HSE06 gives Nb6TeS in P-3 (3 + 3 superlattice) a density of states N(E) averaged over approximately EF ± 0.4 eV of 0.437 states/eV per atom.
PBEsol predicts that YLu in P-3m1 (2 + 2 superlattice) has a density of states N(E) averaged over approximately EF ± 0.4 eV of 1.552 states/eV per atom.
r2SCAN gives ordered ZnSe0.5S0.5 in P4/mmm, no. 123 (superlattice period 1 + 1) a density of states N(E) averaged over approximately EF ± 0.4 eV of 0.255 states/eV per atom.
r2SCAN predicts that TaNbB3 in Amm2, no. 38 (superlattice period 1 + 1) has a density of states N(E) averaged over approximately EF ± 0.4 eV of 0.260 states/eV per atom.
LDA gives Ti10VCr in P-62m, no. 189 (superlattice period 1 + 1) a density of states N(E) averaged over approximately EF ± 0.4 eV of 1.579 states/eV per atom, a spin polarization near EF of 7.63 % and a largest single-site spin moment (m_max) of 1.813 μ_B.
LDA predicts that CdSSe2 in C2/m, no. 12 has a density of states N(E) averaged over approximately EF ± 0.4 eV of 0.125 states/eV per atom.
HSE06 predicts that α-Ti in P63/mmc, no. 194 has a density of states N(E) averaged over approximately EF ± 0.4 eV of 0.670 states/eV per atom.
HSE06 gives MgTiIrZn in F-43m, no. 216 a density of states N(E) averaged over approximately EF ± 0.4 eV of 0.530 states/eV per atom.
PBEsol predicts that MnAlB in C2/m, no. 12 has a density of states N(E) averaged over approximately EF ± 0.4 eV of 0.334 states/eV per atom.
LDA+SOC gives ZrS2 in Fm-3m, no. 225 a density of states N(E) averaged over approximately EF ± 0.4 eV of 0.415 states/eV per atom.
r²SCAN+SOC gives VPdIr2Pt2 in C2/m (1 + 1 superlattice) a density of states N(E) averaged over approximately EF ± 0.4 eV of 1.112 states/eV per atom.
PBEsol predicts that BaSrFe2Co2P4 in C222 (2 + 2 superlattice) has a density of states N(E) averaged over approximately EF ± 0.4 eV of 0.524 states/eV per atom.